DFT results

## skutterudite NiAs3
DFT (PBEsol) results
ΔHf: -0.20 eV/atom

## Mo3NbN4 (C2/m), -1% biaxial strain in the (010) plane
PET-MAD-S 1.6 (machine-learned potential) results
strain energy Es: 3.366 meV per atom
average in-plane normal stress (+ tensile, − compressive): -5.305 GPa

## AuRbTe2 (P63/mmc)
HSEsol results
computed energy gap: 0.00 eV

## Fe2Sr3O5 (Immm)
DFT (PBEsol) results
atomic volume: 13.4 A^3/atom

## AlGaScN3 (Imm2), +2% biaxial strain in the (001) plane, other dimensions held
DFT (PBE) results
average distance from each atom to its closest neighbor: 2.108 Å
shortest Ga–neighbor distance in the first coordination shell: 2.090 Å
longest Ga–neighbour distance in the first coordination sphere: 2.239 Å

## SnPb5S3Se3 (Cm)
SCAN results
remark: doubtful: the gap is so narrow that the bands may be inverted
hole conductivity effective mass (directional harmonic mean): 0.101 m_0

## AlGaP2 (P3m1)
PET-MAD-S 1.6+D3(BJ) (machine-learned potential) results
Voigt–Reuss–Hill shear modulus: 49.42 GPa
Hill Young's modulus EH: 123.8 GPa
elastic stiffness c11: 154.5 GPa
elastic stiffness c12: 54.80 GPa
elastic stiffness c13: 36.84 GPa
elastic stiffness c33: 183.7 GPa

## MoHfNa2O6 (R3)
PBE0@PBE results
computed energy gap: 4.32 eV